First-principles data

## clean Ta(110), surface Ta atom (bonded to 10 Ta, and to C of the adsorbate; level with the adsorbate-free surface's top heavy atom) beside reacted Pt(MeCp)Me3 (split into C8H13Pt (on Ta) and CH3 (on Ta)), surface coverage 0.81 nm⁻²
r2SCAN ΔSCF on r2SCAN+rVV10 geometries results
remark: its lab check passed, but had no case like this; other products may be lower
core-level Ta 4f7/2 binding energy (from the Fermi level, calibrated to one measured line): 21.88 eV
core-level Ta 4f7/2 binding-energy shift (relative to the substrate's own line): 0.31 eV
initial-state part of the Ta 4f7/2 shift (relative to the substrate's own line): 0.39 eV
final-state (screening) part of the Ta 4f7/2 shift (relative to the substrate's own line): -0.08 eV